When a neutral In vacancy (site 2 of 2) in ZnIn2Se4 (I-4) (under -1% of biaxial strain in the (001) plane, 35-atom cell) is calculated with DFT (r2SCAN), the net μ$_{spin}$ per cell is 1 μB and the maximum site-projected spin moment is 0.131 μB.
We ran DFT-PBEsol on a neutral H monovacancy in monoclinic KH$_2$PO$_3$S (Cm) (simulation box of 32 atoms) and found that its net μ$_{spin}$ per cell is 1 μB and its maximum site-projected spin moment is 0.251 μB.
When Bi on the Se site (site 1 of 2) in triclinic tungsten sulfoselenide (P$\bar{1}$) (1 out of 8) is calculated with PBE+D3(BJ) (remark: doubtful: the moment doesn't fit the electron count, so bands are partly filled on this k-mesh), the net μ$_{spin}$ per cell is 0.792 μB and the maximum site-projected spin moment is 0.098 μB.
When Sn on the P site (next to 2 Al and 2 In) in orthorhombic InGaAlP$_3$ (Imm2) (1 out of 15) is calculated with DFT (LDA) (remark: doubtful), the net μ$_{spin}$ per cell is 0.000 μB and the maximum site-projected spin moment is 0.000 μB.
We ran DFT-PBEsol on F on the O site (site 3 of 3) in a sheet of SbAsO$_4$ (1 out of 16) and found that its net μ$_{spin}$ per cell is 1 μB and its maximum site-projected spin moment is 0.235 μB.
When Au substituting for Hg in BeCdHgSe3 (P3m1) (1 in 4) is calculated with r2SCAN+D3(BJ) (remark: doubtful: the moment doesn't fit the electron count, so bands are partly filled on this k-mesh), the net μ$_{spin}$ per cell is 0.665 μB and the maximum site-projected spin moment is 0.117 μB.
We ran HSE03 on vanadium on the Hf site in trigonal HfZrTiN$_3$ (P3m1) (1 out of 4) and found that its net μ$_{spin}$ per cell is 2.156 μB and its maximum site-projected spin moment is 1.874 μB.
When Sc on the Hf site (site 2 of 2) in tetragonal Hf$_3$ZrO$_8$ (P$\bar{4}$2m) (1 out of 6) is calculated with hybrid DFT (HSE06) (remark: doubtful), the net μ$_{spin}$ per cell is 1 μB.
When P on the Se site in trigonal ZrTiS$_3$Se (P3m1) (1 out of 4) is calculated with DFT (LDA) (remark: doubtful), the net μ$_{spin}$ per cell is 0.000 μB and the maximum site-projected spin moment is 0.000 μB.
When Bi on the Ge site (site 3 of 3) in monoclinic Ge$_3$Si$_3$N$_8$ (Cc) (1 out of 6) is calculated with DFT-PBE (remark: doubtful: the moment doesn't fit the electron count, so bands are partly filled on this k-mesh), the net μ$_{spin}$ per cell is 0.500 μB and the maximum site-projected spin moment is 0.080 μB.
When B on the Si site (site 2 of 2) in coesite (silica) (1 out of 8) is calculated with PBEsol+D3(BJ), the net μ$_{spin}$ per cell is 1 μB and the maximum site-projected spin moment is 0.222 μB.
We ran PBE+D3 on P on the O site (site 3 of 3) in orthorhombic GeSn$_3$O$_8$ (Immm) (1 out of 16) and found that its net μ$_{spin}$ per cell is 1 μB and its maximum site-projected spin moment is 0.870 μB.
When Al substituting for Ge (site 1 of 2) in Ge5SiN8 (I-4) (1 in 10) is calculated with DFT-PBE, the net μ$_{spin}$ per cell is 1 μB and the maximum site-projected spin moment is 0.089 μB.
When Al on the Te site (3-fold site) in orthorhombic Te$_6$O$_{11}$Br$_2$ (Cmcm) (1 out of 12) is calculated with r2SCAN+rVV10, the net μ$_{spin}$ per cell is 0.998 μB and the maximum site-projected spin moment is 0.109 μB.
When P on the O site (next to 3 Cd and 1 Zn) in rhombohedral MgCdZn$_2$O$_4$ (R3m) (with 6.25% phosphorus) is calculated with DFT-PBEsol (remark: doubtful), the net μ$_{spin}$ per cell is 0.342 μB and the maximum site-projected spin moment is 0.092 μB.
We ran DFT (LDA) on a neutral N monovacancy (site 2 of 8) in monoclinic Ge$_2$SiN$_4$ (Pm) (simulation box of 42 atoms) and found that its net μ$_{spin}$ per cell is 1 μB and its maximum site-projected spin moment is 0.488 μB.
We ran PBE+D3(BJ) on C on the N site (site 4 of 4) in monoclinic In$_3$Al$_2$GaN$_6$ (Cm) (1 out of 24) and found that its net μ$_{spin}$ per cell is 0.994 μB and its maximum site-projected spin moment is 0.410 μB.
When neutral Zn on the P site in monoclinic ZnPS$_3$ (C2/m) (simulation box of 30 atoms) is calculated with revPBE+D3(BJ), the net μ$_{spin}$ per cell is 0.958 μB and the maximum site-projected spin moment is 0.186 μB.
We ran r2SCAN+rVV10 on a neutral Si monovacancy (site 1 of 2) in kyanite (Al$_2$SiO$_5$) (simulation box of 32 atoms) and found that its net μ$_{spin}$ per cell is 4 μB and its maximum site-projected spin moment is 0.744 μB.
We ran rev-vdW-DF2 on a neutral Se vacancy in WMoSeTe3 (P3m1) (24-atom cell) (remark: doubtful) and found that its net μ$_{spin}$ per cell is 0.223 μB and its maximum site-projected spin moment is 0.063 μB.
We ran RPBE on B substituting for C in 3C-SiC (F-43m) (1 in 16) (remark: doubtful) and found that its net μ$_{spin}$ per cell is 0.336 μB and its maximum site-projected spin moment is 0.060 μB.
When a neutral interstitial Li atom in tetragonal Y$_2$InN$_3$ (I4/mmm) (simulation box of 30 atoms) is calculated with DFT-PBE (remark: doubtful: the moment doesn't fit the electron count, so bands are partly filled on this k-mesh), the net μ$_{spin}$ per cell is 0.554 μB and the maximum site-projected spin moment is 0.041 μB.
When Sn on the As site in rhombohedral lithium hexafluoroarsenate (R$\bar{3}$) (1 out of 4) is calculated with DFT-PBE, the net μ$_{spin}$ per cell is 1 μB and the maximum site-projected spin moment is 0.109 μB.
We ran PW91 on Bi on the Sn site in orthorhombic SnSiO$_4$ (Cmmm) (1 out of 8) (remark: doubtful: the moment doesn't fit the electron count, so bands are partly filled on this k-mesh) and found that its net μ$_{spin}$ per cell is 0.600 μB and its maximum site-projected spin moment is 0.115 μB.